Formula & Space group & Case & Theory & Remark & Result \\
\hline
GaN & - & substitutional magnesium on the gallium site neighboring substitutional zinc on the gallium site, spin-polarized, total moment 2 μB at charge state 0 and 1 μB at charge state -1 & r2SCAN meta-GGA & depends on the cell's size; such energies were too low in their lab check & vertical photoluminescence energy for electron capture at charge 0 2.05 eV; vertical electron photoionization energy of the defect in charge state -1 2.36 eV; Franck-Condon photoionization energy for hole release from charge 0 0.32 eV \\
ordered Hf$_{0.5}$Zr$_{0.5}$O$_{2}$ & Pc, no. 7 & substitutional lanthanum on the zirconium site neighboring a missing oxygen atom, O site, 1 Hf + 2 Zr neighbours at a mean 2.11 Å, net moment 0 μB at charge +1 and 1 μB at charge 0 & DD-r2SCAN & such values missed their lab check & vertical photoluminescence energy for electron capture at charge +1 0.89 eV; vertical electron photoionization energy of the defect in charge state 0 3.19 eV \\
beta-Ga2O3 & C2/m & Pd on Ga's site, on the Ga site with 6 O neighbours at a mean 2.00 Å, net spin 0 μB at charge +1 and 1 μB at charge 0 & DD-r2SCAN & the host also self-traps holes; such values missed their lab check & photon energy of vertical emission on hole capture at charge 0, if radiative 1.60 eV; Franck-Condon photoionization energy for hole release from charge +1 4.19 eV \\
hexagonal La$_{2}$O$_{3}$ & - & substitutional silicon on the lanthanum site, M$_{tot}$ = 1 μ_B at q = 0, M$_{tot}$ = 0 μ_B at q = -1, metastable state at q = -1 & DD-r2SCAN & one charge is never the lowest (negative U); depends on the cell's size; the host also self-traps holes; such values missed their lab check & photon energy of vertical emission on hole capture at charge -1, if radiative 4.66 eV \\
ZnO & - & missing oxygen atom neighboring a missing zinc atom, spin-polarized, total moment 1 μB at charge state +1 and 0 μB at charge state 0 & HSE06 hybrid DFT & such energies were too low in their lab check & vertical photoluminescence energy for electron capture at charge +1 1.23 eV; Franck-Condon photoionization energy for hole release from charge +1 1.31 eV \\
diamond cubic Si & Fd-3m & B on Si's site next to Te on Si's site, net spin 0 μB at charge +1 and 1 μB at charge 0 & r2SCAN meta-GGA & depends on the cell's size; such energies were too low in their lab check & vertical photoluminescence energy for electron capture at charge +1 0.06 eV; vertical electron photoionization energy of the defect in charge state 0 0.10 eV; photon energy of vertical emission on hole capture at charge 0, if radiative 0.67 eV; Franck-Condon photoionization energy for hole release from charge +1 0.71 eV \\
α-quartz SiO$_{2}$ & - & boron in an interstitial position, M$_{tot}$ = 1 μ_B at q = 0, M$_{tot}$ = 0 μ_B at q = -1, metastable state at q = 0 & HSE06 hybrid DFT & one charge is never the lowest (negative U); such energies were too low in their lab check & vertical photoluminescence energy for electron capture at charge 0 1.50 eV; vertical electron photoionization energy of the defect in charge state -1 4.98 eV; photon energy of vertical emission on hole capture at charge -1, if radiative 2.85 eV; Franck-Condon photoionization energy for hole release from charge 0 6.32 eV \\
monoclinic ZrO$_{2}$ & P2$_{1}$/c, no. 14 & substitutional palladium on the zirconium site, M$_{tot}$ = 2 μ_B at q = +2, M$_{tot}$ = 1 μ_B at q = +1, metastable state at q = +2 & HSE06 hybrid DFT & the same atoms are lower as another defect; such energies were too low in their lab check & vertical photoluminescence energy for electron capture at charge +2 3.82 eV \\